Simulation summary

Calculations on a random alloy of Ba0.5Sr1.5ZnWO6 (Fm-3m) with DFT (r2SCAN) (remark: The cell didn't keep the structure that is given, since the atoms of one kind of site moved 0.25 Å together, so its values are those of a distorted form) yield an energy of formation of -2.7 eV/atom.
Calculations on the (101) surface plane of BaNiSn3 (I4mm) (Sn-terminated, with Ni beneath and, on the other side, Ba-terminated, with Sn and Sn beneath) with DFT (r2SCAN) yield a mean surface energy of 0.80 J/m² and a mean tensile surface stress averaged over directions of 1.2 N/m.
With DFT (r2SCAN), we obtain for the (100) surface of zavaritskite (BiOF) (P4/nmm) (ending in BiOF over BiOF, from the bulk band edges) an electron affinity of 1.9 eV.
Calculations on the (10-10) surface plane of BaIn2P2 (P63/mmc) (terminated by In (out of InP), with P (out of InP) and Ba beneath, from the bulk band edges) with r2SCAN+rVV10 yield an electron affinity of 2.1 eV.